Simulation summary

Crystal, Symmetry, Case, Method, Remark, Principal ⁸⁷Sr hyperfine value (smallest in size) [MHz], Principal ⁸⁷Sr hyperfine value (middle in size) [MHz], Principal ⁸⁷Sr hyperfine value (largest in size) [MHz]
tetragonal SrTiO3, I4/mcm, "Ag on Ti's site, charge 0, spin 1/2, about C1 symmetry, nucleus: Sr with 12 O at 2.57 to 2.95 Å, 3.39 Å from the atom with the most spin, mean of 2 alike", DFT-HSE06, this charge is never the stable one; some of the distortion may be the host's own; the isotropic part lacks core polarization, 0.76, 0.80, 0.82